Calculated properties

Calculations on the 237Np Mössbauer spectrum of EuNpP₂ (R-3m, rhombohedral) with DFT (r2SCAN) yield an isomer shift against NpAl2 (Np) of 5 mm/s.
With r²SCAN+rVV10, we obtain for Ca₄GaN (Cmcm, orthorhombic) an electrons per atom (filled shells, Ga 4s) of 1.6, a band centre from the Fermi level (filled shells, Ga 4s) of -5.55 eV, an electrons per atom (filled shells, Ga 4p) of 3.6, a band centre from the Fermi level (filled shells, Ga 4p) of -0.83 eV, an electrons per atom (filled shells, N 2p) of 4.9 and a band centre from the Fermi level (filled shells, N 2p) of -2.37 eV.